r2SCAN predicts that Al₂TaMo₂N₆ (Cmcm) (rich: N) has a surface energy of the lowest termination of the easiest face at the N-rich limit of 2.53 J/m² and a work function of the lowest termination of the easiest face at the N-rich limit of 3.36 eV. r2SCAN gives Ti₂Mo₃N₆ (P6₃/mcm) (rich: N) a surface energy of the lowest termination of the easiest face at the N-rich limit of 1.75 J/m². PBEsol gives Au₂Ta₄N₃ (P6₃/mmc) (rich: N) a surface energy of the lowest termination of the easiest face at the N-rich limit of 0.81 J/m² and a work function of the lowest termination of the easiest face at the N-rich limit of 5.08 eV. r2SCAN predicts that PdAuRe₂N₄ (P6̄m2) (rich: N) has a surface energy of the lowest termination of the easiest face at the N-rich limit of 1.24 J/m² and a work function of the lowest termination of the easiest face at the N-rich limit of 7.42 eV. r2SCAN gives VRe2N2 (P63/mmc) (rich: N) a surface energy of the lowest termination of the easiest face at the N-rich limit of 1.48 J/m².